## YHf4TaGa4 [Pm]
DFT-r2SCAN results
heat of formation: -0.44 eV atom⁻¹

## La3EuO4Se2 [Pm, no. 6]
DFT-r2SCAN results
density: 6.46 g/cc
ΔE vs. competing phases: 13 meV per atom
E_coh: 6.27 eV atom⁻¹
DOS(EF): 0.53 per eV per atom

## Lu4BiO4Br [Cmmm, no. 65]
DFT-HSE06 results
calculated band gap: 1.81 eV

## Fe2BeB2 [P4/mbm, no. 127]
DFT-PBEsol results
volume: 7.6 A^3/atom

## La2YMn3P3O3 [Cmme]
DFT-r2SCAN results
magnetization M: 0.00 μ_B/atom

## NaLi3F4 [R-3m, no. 166]
DFT-r2SCAN results
bulk modulus K: 69 GPa

## SrAl2C2 [Pnma, no. 62]
DFT-r2SCAN results
magnetization M: 0.00 μ_B/atom

## chalcopyrite zinc germanium phosphide [I-42d, no. 122]
HSEsol results
calculated band gap: 1.80 eV
measured: band gap = 2.2 eV (chalcopyrite, 0 K, direct)

## CsPbI3 [R-3]
DD-r²SCANH with spin-orbit coupling results
calculated band gap: 3.81 eV

## Tl2TiF6 [P-3m1, no. 164]
DFT-HSE06 results
heat of formation: -2.89 eV atom⁻¹

## IrVO4 [P21]
DFT-r2SCAN results
maximum magnetic moment on an individual atom: 0.91 μ_B
magnetic polarization J: 0.00 T

## K4Li2Sm3H10 [I4/mmm, no. 139]
DFT-PBE results
remark: 4f moments left out
magnetization M: 0.00 μ_B/atom

## Cs3Cu3Sb2 [R-3m]
DFT-r2SCAN results
magnetization M: 0.00 μ_B/atom

## SrCrTeO6 [Cc, no. 9], double counting: following, kelvin: 1200
PBEsol+DMFT at 1200 K, paramagnetic results
gap in the paramagnetic DMFT spectral function: 0.0 eV
largest screened local moment along one axis from paramagnetic DMFT: 2.0 μ_B
highest DMFT-calculated instantaneous local moment along the quantization axis: 2.31 μ_B

## Sc2MnSi2 [C2/m, no. 12]
DFT-r2SCAN results
volume: 17.2 A^3/atom

## MnBO3 [C2/c, no. 15]
r²SCAN+U results
magnetization M: 0.80 μ_B/atom